Simulation summary

At the r2SCAN shifted to the HSE06 gap level, LaYCu2O4 (space group P-3m1) shows a lowest photon energy with direct absorption coefficient α_dir ≥ 1 μm⁻¹ of 3.96 eV, a theoretical optical absorption onset relative to Eg of 0.09 eV, a lowest photon energy with direct absorption coefficient α_dir ≥ 10 μm⁻¹ of 4.07 eV, an α_direct at λ = 589 nm of 0.00 per μm and a η_max of an ideal 0.5 μm thick solar cell (direct transitions only) of 0.0 %. According to r2SCAN shifted to the HSE06 gap, strontium oxyorthosilicate (space group I4/mcm) has a lowest photon energy with direct absorption coefficient α_dir ≥ 1 μm⁻¹ of 5.83 eV, a theoretical optical absorption onset relative to Eg of 0.27 eV, a lowest photon energy with direct absorption coefficient α_dir ≥ 10 μm⁻¹ of 6.81 eV, an α_direct at λ = 589 nm of 0.00 per μm and a η_max of an ideal 0.5 μm thick solar cell (direct transitions only) of 0.0 %. According to r2SCAN+U+rVV10 shifted to the HSE06 gap, MnV2Br6 (space group C2/m) has a lowest photon energy with direct absorption coefficient α_dir ≥ 1 μm⁻¹ of 3.88 eV, a theoretical optical absorption onset relative to Eg of 0.30 eV, a lowest photon energy with direct absorption coefficient α_dir ≥ 10 μm⁻¹ of 5.50 eV, an α_direct at λ = 589 nm of 0.00 per μm and a η_max of an ideal 0.5 μm thick solar cell (direct transitions only) of 0.2 %. At the r2SCAN+U shifted to the HSE06 gap level, brownmillerite GaFeCa2O5 shows a lowest photon energy with direct absorption coefficient α_dir ≥ 1 μm⁻¹ of 3.57 eV, a theoretical optical absorption onset relative to Eg of 0.29 eV, a lowest photon energy with direct absorption coefficient α_dir ≥ 10 μm⁻¹ of 4.61 eV, an α_direct at λ = 589 nm of 0.00 per μm and a η_max of an ideal 0.5 μm thick solar cell (direct transitions only) of 1.3 %.